Calculated properties

Compound  System  Method  Remark  Result
amorphous Al2SiO5  one triplet O2 molecule, at one cell's bottleneck, in a ring of 3 Al, 4 Si and 7 O atoms, centred 1.56 Å from the nearest atom of the undisturbed glass, closest contact O to O 2.28 Å  r2SCAN on r2SCAN+rVV10 geometries  not checked against measurements; a learned potential made the glass; bonds of the glass change; the search can miss sites where the gas takes an electron or reacts; counted from a lower form of the glass  barrier to diffusion (highest point of the easiest path through the glass, relative to the lowest site) 2.17 eV
hydrogenated amorphous silicon carbonitride (SiCN:H) with 21% H (modelled as Si46N32C26H28)  one Xe atom, at one cell's bottleneck, centred 2.21 Å from the nearest atom of the undisturbed glass, closest contact Xe to H 2.54 Å  r2SCAN+rVV10  not checked against measurements; the glass is a bond-switching model; bonds of the glass change; the gas only turns or shifts at the saddle; counted from a lower form of the glass  barrier to diffusion (highest point of the easiest path through the glass, relative to the lowest site) 4.69 eV
amorphous SiBCN with 8 at.% H (Si28B24N54C8H10 model)  one triplet O2 molecule  rev-vdW-DF2 on r2SCAN+rVV10 geometries  not checked against measurements; the glass is a bond-switching model; the search can miss sites where the gas takes an electron or reacts; for the intact gas, which may also react with the glass; may be too low, as a cell with no path isn't counted; in some cells counted from a lower form of the glass, or another electronic state may be lower, or the gas reacts beyond the saddle, or the gas is partly an ion, which semilocal DFT favours, or some of the gas's spin passes to the glass  barrier to diffusion (highest point of the easiest path through the glass, relative to the lowest site, median over 4 cells) 1.48 eV